Computed values

SiH2(NEt2)2 adsorbed on Mo(110), with half a layer of O in threefold hollows (2×1), molecular adsorbate, areal density 0.55 nm⁻² by vdW-DF2 (remark: at best metastable, as a reacted form is lower in r2SCAN+rVV10) => shortest H-Mo bond length between adsorbate and surface 2.04 Å